| crystal | symmetry | case | method | remark | result |
|---|---|---|---|---|---|
| Ag2Cr2MnS6 | C2/m | - | r2SCAN+rVV10 | - | total magnetic moment per atom 0.82 μB/atom |
| Mg3ScNi4 | P4/mmm | (110) surface, 8.7 Å film | BLYP | doubtful: it includes the strain energy of another functional's geometry | surface energy 1.08 J/m² |
| La2PdGe2 | C2/m | - | DFT-r2SCAN | - | volume 24.8 Å³/atom |
| Ag4BaSb2 | P4_2/mnm | - | DFT-PBEsol | - | DOS near EF (about ±0.4 eV) 0.255 states/eV per atom |
| BaCaPb | P4/nmm | (100) surface, 10.5 Å film | DFT (LDA) | - | surface energy 0.65 J/m² |
| Ba8IrO2 | P-1 | neutral barium vacancy (VBa) (9-fold site), 33-atom cell, from the pure elements | DFT-HSE06 | doubtful: it includes the strain energy of another functional's geometry | E_form 1.70 eV |
| Al5GaN4P2 | P3m1 | neutral nitrogen vacancy (VN) (site 1 of 4), 36-atom cell | DFT-HSE06 | - | calculated energy gap between occupied and unoccupied states 0.000 eV; max. atomic spin moment ms 0.051 μB |
| Ge2Ti2W (100) surface | P4/mbm | 13.2 Å film | r2SCAN+SOC | - | DOS near EF (about ±0.2 eV) 0.577 states/eV per atom |
| MgRh2PdB | P4/mmm | neutral B vacancy, 30-atom cell | DFT-HSE06 | - | DOS near EF (about ±0.4 eV) 0.681 states/eV per atom |
| Co2CuPt2 (010) surface | Imm2 | 7.2 Å film | BLYP | - | work function 4.58 eV |
| BiIn4S8Sb3 | R-3m | - | MACE-MPA-0 (machine-learned potential) | - | bulk modulus B0 60 GPa |
| CrF6LiSr | P312 | neutral hydrogen in an interstitial position (H_{i}), 27-atom cell | DFT-r2SCAN | - | maximum change in position of a host atom 0.665 Å |